- orthorhombic In2SSe2 (Imm2): DFT (PBEsol) (remark: doubtful) direction-averaged hole mass m_h (harmonic mean) 1.111 mₑ